{"compound": "free-standing (001) slab of polar orthorhombic (Pca21) HfO2 with 2 cation layers", "system": "polar axis c, with 2 H2O taken up on each face per 26 Å² cell, faces named by its polarization as cut", "method": "r2SCAN on r2SCAN+rVV10 geometries", "remark": "not checked against measurements; the film left that phase as it relaxed, and what it became depends on the search; sensitive to the arrangement of H", "vacuum level of the positively polarized surface relative to the negatively polarized surface [eV]": 0.00}
{"compound": "CH3-terminated amorphous SiO2 (4.1 Si-CH3 nm⁻²)", "system": "Ga atom (in C2H6Ga; bonded to 2 C, and to O of the surface) of reacted GaMe3 (split into C2H6Ga (on O) and CH3 (on Si)), coverage 0.69 per nm²", "method": "r2SCAN on r2SCAN+rVV10 geometries", "remark": "one small patch, and a learned potential made the glass; other products may be lower", "net Bader charge of the gallium atom in the ground state [e]": 1.42, "final-state Bader charge of Ga, including the core-hole charge [e]": 1.72, "number of electrons gained by the adsorbate on core-hole formation from Bader analysis, which overestimates the charge transfer": 0.23}
{"compound": "P21/c Hf0.5Zr0.5O2 with 3.12% of the cations replaced by Sr, charge-balanced by O vacancies at 1.56% site concentration", "system": "clamped to the polar phase's (001) plane at +2% biaxial strain, in its own lowest orientation, one quasi-random Zr16Hf15SrO63 cell", "method": "r2SCAN+rVV10", "Born effective charge Z* of Sr (average) [e]": 2.67, "Born effective charge Z* of Hf (average) [e]": 5.16, "Born effective charge Z* of Zr (average) [e]": 5.23, "Born effective charge Z* of O (average) [e]": -2.60}
{"compound": "LaF3(0001) surface", "system": "reaction La(CH3)* + F* + Al(CH3)3(g) → La(CH3)2* + AlF(CH3)2(g) at a top La atom (originally bonded to 9 F), 1.33 nm² cell", "method": "HSE06-D3(BJ)//r2SCAN+rVV10", "remark": "not checked against measurements", "ligand uptake energy (negative = exothermic) [eV]": 0.86}
{"compound": "SiCl3N(CH3)2(ads) → N(CH3)2(ads) + SiCl3(ads) on NbSi2(10-12) with Si termination", "method": "harmonic transition-state theory on RPBE//rev-vdW-DF2", "remark": "the reactant is unbound in this method, so this means little", "base-10 logarithm of the forward reaction rate constant in s⁻¹ at 200 °C": -4.6, "base-10 logarithm of the forward reaction rate constant in s⁻¹ at 300 °C": -1.6, "base-10 logarithm of the forward reaction rate constant in s⁻¹ at 400 °C": 0.4}
{"compound": "Cl-doped Ir Σ5 (310)[001] symmetric tilt grain boundary (fcc)", "system": "most stable site, one solute atom per 0.94 nm²", "method": "DFT-r2SCAN", "r_min(Cl–Ir) measured from the solute [Å]": 2.39, "q_Bader of the Cl solute [e]": -0.35, "chlorine solute atomic volume from Voronoi analysis [Å3]": 17.8}
{"compound": "a-In–Ga–Zn–O with cation ratio In:Ga:Zn = 1:1:4", "system": "O atom (bonded to 3 In and 1 Zn; 3.88 Å from the defect) at interstitial H (charge +1; as a hydroxyl; nearest metals Ga at 2.4 Å, Zn at 2.6 Å, In at 2.6 Å, Ga at 3.1 Å and Ga at 3.5 Å)", "method": "DFT-r2SCAN", "remark": "not checked against measurements; a learned potential made the glass; without the cell's charged background, about 0.2 eV higher per unit of positive charge; with the core hole its sign may differ", "O 1s XPS binding energy shift (initial-state approximation) referenced to the mean of all O sites in the defect-free film [eV]": -0.12, "ΔE_B(O 1s, initial state) with respect to the same site in the defect-free cell [eV]": 0.18}
{"compound": "dissociative electron attachment to gas-phase GeO(OH)2 producing GeO(OH)⁻ and OH", "method": "ωB97M-V//ωB97X-D3(BJ)", "remark": "not checked against measurements", "reaction threshold energy from thermochemistry at 0 K [eV]": 0.84}
{"compound": "O interstitial in amorphous In-Zn-O (In:Zn = 1:3)", "system": "at a site where it rests at charge 0 as a peroxide ion, with O bonded to Zn at 1.94 Å, In at 2.17 Å, and O bonded to Zn at 1.98 Å, In at 2.24 Å, In at 2.63 Å, Fermi level at the conduction band minimum, against ½O2", "method": "DD-PBE0", "remark": "a learned potential made the glass; not checked against measurements, and a related check on crystals missed; a single hole may be bound too weakly; one site in one model", "energy of formation for charge state -1 [eV]": 0.44}
{"compound": "an adatom of Se on free-standing monolayer GaSe", "method": "rev-vdW-DF2", "remark": "the same atoms are lower as another defect; not checked against measurements", "binding energy of the free neutral atom to the sheet (positive if bound) [eV]": 1.30}
{"compound": "gas-phase dissociation Et2S⁺ → CH3CHSCH2CH3 + H⁺", "system": "parent molecule: diethyl sulfide", "method": "ωB97M-V//ωB97X-D3(BJ)", "remark": "not checked against measurements", "ΔE_diss(0 K) [eV]": 9.04}
{"compound": "a-In–Ga–Zn–O with cation ratio In:Ga:Zn = 3:1:2", "system": "Zn atom (neighbours O at 1.91, 1.94, 1.98 and 2.08 Å; nearest metal Ga at 2.88 Å), defect-free, quenched sample 6", "method": "LAK ΔSCF on r2SCAN geometries", "remark": "not checked against measurements; a learned potential made the glass", "Zn 2p XPS binding energy shift vs. the mean over Zn atoms in the defect-free film [eV]": -0.29}
{"compound": "interstitial H in amorphous In-Ga-Zn oxide (In:Ga:Zn = 3:2:1)", "system": "charge -1, as a hydroxyl whose O is bonded to Ga at 1.92 Å, In at 2.26 Å, In at 2.54 Å, with the next O 1.47 Å from H", "method": "DFT-r2SCAN", "remark": "a learned potential made the glass; this method's wavenumbers just missed their lab check", "harmonic vibrational frequency of the O-H stretch [1/cm]": 2524, "O-H bond length [Å]": 1.028, "net Bader charge of H [e]": 0.63}
{"compound": "non-crystalline In-Ga oxide of metal composition In:Ga = 3:1", "system": "O atom (bonded to 3 In; 3.06 Å from the defect) at an O vacancy (charge 0; the missing O was bonded to 1 In and 2 Ga; nearest metals Ga at 1.6 Å, Ga at 1.9 Å, In at 2.0 Å, Ga at 3.2 Å and In at 3.2 Å)", "method": "DFT-r2SCAN", "remark": "such values missed their lab check; a learned potential made the glass", "electric quadrupole coupling constant C_Q of the O-17 nucleus [MHz]": 5.42, "asymmetry η_Q of the quadrupole coupling tensor": 0.20}
{"compound": "C54 TiSi2", "space_group": "Fddd", "system": "Mn on Ti's site next to a vacancy of Ti, in the lowest form on its migration path", "method": "DFT-PBEsol", "remark": "a rival form or path lies close; not checked against measurements", "minimum principal component of the elastic dipole tensor (positive = expansive) [eV]": -14.7, "P_2, elastic dipole tensor eigenvalue with P_1 ≤ P_2 ≤ P_3 (positive for expansion) [eV]": -12.4, "elastic dipole tensor, max. principal value (> 0 for expansion) [eV]": -8.6}
{"compound": "heavily doped SiGe (F-43m) with 1.56% substitution of Ge by In ([In] = 3.7×10²⁰ cm⁻³)", "system": "ordered alloy, periodic array of neutral dopants, at the undoped r2SCAN lattice, no spin-orbit coupling", "method": "LAK on r2SCAN geometries", "remark": "not checked against measurements", "computed band gap of the pristine host [eV]": 1.111}